Calculated properties

[optB86b-vdW] bilayer of GaSe-type GaInS2 (S-In-Ga-S from the bottom) on HfSe2 in AbC AccA stacking, registry given bottom first, anions in caps, strained to a shared lattice constant a (remark: not checked against measurements; sensitive to the choice of valence shells): interlayer distance between facing atomic planes = 3.031 angstrom
[optB86b-vdW] bilayer of GaSe-type Ga2SSe (Se-Ga-Ga-S from the bottom) on ZrS2 in AbC AccA stacking, registry given bottom first, anions in caps, strained to a shared lattice constant a (remark: not checked against measurements; sensitive to the choice of valence shells): interlayer distance between facing atomic planes = 3.067 angstrom
[optB86b-vdW] SMoSe/SeMoS bilayer of Janus MoSSe in the AbA BcB configuration, under +2% biaxial strain, stacking listed bottom to top, anions in uppercase (remark: not checked against measurements; sensitive to the choice of valence shells): interlayer distance between facing atomic planes = 3.185 angstrom
[rev-vdW-DF2] bilayer of GaSe-type Ga2SeTe (Te-Ga-Ga-Se from the bottom) on ZrSe2 in AbC AccA stacking, registry given bottom first, anions in caps, strained to a shared lattice constant a (remark: not checked against measurements; rough, as the gap is nearly or fully closed; sensitive to the choice of valence shells): interlayer distance between facing atomic planes = 3.189 angstrom